Calculated properties

Crystal	System	Functional	Remark	Result
α-cristobalite SiO2(101) with 4.9 single silanols per nm²	band of the Si-O stretch of O bonded to Hf and Si (mixed with the Hf-O stretch of O bonded to Hf and Si; one mode per cell) at the reacting site before the step O-HfCl3* + H2O2 → O-HfCl2(OOH)* + HCl (earlier: HfCl4 binds at O-H and loses Cl as HCl), 1.6 nm² cell	DFT-PBEsol	-	⟨d⟩ of the stretching bonds 1.629 Å
Si(111), with one OH on each top Si atom	band of the Si-O stretch of O bonded to Hf and Si (mixed with the bend of OH bonded to Si; one mode per cell) at the reacting site after the step O-H* + HfCl4 → O-HfCl3* + HCl, 1.2 nm² cell	r2SCAN+rVV10	an idealized termination; the product may have lower forms	⟨d⟩ of the stretching bonds 1.646 Å; axial component of the bond's Cartesian interatomic force constant 23.1 eV/Å²; relative contribution of the named vibration to the band 42 %
β-Si$_3$N$_4$(10$\bar{1}$0) covered with NH$_2$ (4.5 nm⁻²) and NH (4.5 nm⁻²)	band of the Si-N stretch of NH2 bonded to Si (mixed with the motion of the slab's own bonds; one mode per cell) at the reacting site after the step N-H* + SiMe3(NMe2) → N-SiMe3* + HNMe2, slab model with a cell area of 1.3 nm²	r2SCAN+rVV10	the product may have lower forms	⟨d⟩ of the stretching bonds 1.726 Å; axial component of the bond's Cartesian interatomic force constant 19.9 eV/Å²; relative contribution of the named vibration to the band 69 %